Calculated properties

HSE06@PBE run on magnesium tantalum niobium oxide (MgTaNbO₆) (#113), (100) surface, 7.1 Å film finished: ionization potential = 9.11 eV
r²SCAN run on ordered Al₀.₅Ga₀.₅Cl₃ (#5), freestanding sheet, 2 layers finished: ionization potential = 8.24 eV
LAK run on Cs₂GeCl₆ (#225), (111) surface, 5.7 Å film finished: ionization potential = 6.99 eV
HSE06@PBE run on tin sulfide (SnS) (#62), (010) surface, 4.0 Å film finished: ionization potential = 5.55 eV [expt.: SnS (Pnma): ionisation energy 4.71 eV (single crystal, 300 K, XPS)]